With r2SCAN on HSE06 geometries, we obtain for a pair made of oxygen-site fluorine and hafnium-site niobium in monoclinic hafnium oxide (charge -1, spin 1/2, on the O site with 3 Hf at a mean 2.08 Å, about C1 symmetry, nucleus: Nb with 6 O at 2.10 to 2.28 Å and 1 F at 2.24 Å, part of the defect and with the most spin) (remark: this charge is never the stable one) a net spin on the atom (in its Voronoi cell) of 0.938 electrons.